Simulation summary

transition-state theory on r²SCAN+rVV10 run on H-covered Si(110), reaction BCl3(g) + H* → BCl2* + HCl(g) (exchange with a surface group; the two bonds swap partners) at a surface Si atom, 1.25 nm² cell (remark: not checked against measurements) finished: log10(rate/s⁻¹) per free site from the gas at 1 Torr, 400 °C = -10.4, log10(rate/s⁻¹) per free site from the gas at 1 Torr, 600 °C = -7.4, log10(rate/s⁻¹) per free site from the gas at 1 Torr, 800 °C = -5.5, log10(rate/s⁻¹) per free site from the gas at 1 Torr, 1000 °C = -4.2, log10[k(400 °C)/s⁻¹], starting from the adsorbed state = -1.7, log10[k(600 °C)/s⁻¹], starting from the adsorbed state = 1.5
transition-state theory on rev-vdW-DF2//r²SCAN+rVV10 run on α-cristobalite SiO2(101) with 4.9 Si-CH3 per nm², etch step (*O)3Si(CH3) + HCl(g) → (*O)3SiCl + CH4(g) (HCl replacing CH3), periodic slab with a lateral area of 1.63 nm² (remark: r2SCAN+rVV10 missed its lab check on barriers) finished: log10(r/s⁻¹) for barrier crossing per vacant site from the gas at 1 Torr and 25 °C = -25.6, log10(r/s⁻¹) for barrier crossing per vacant site from the gas at 1 Torr and 250 °C = -13.5, log10(r/s⁻¹) for barrier crossing per vacant site from the gas at 1 Torr and 600 °C = -6.9, log base 10 of the per-second reaction rate constant of the adsorbed species at 25 °C = -20.8, log base 10 of the per-second reaction rate constant of the adsorbed species at 250 °C = -6.7, log base 10 of the per-second reaction rate constant of the adsorbed species at 600 °C = 0.8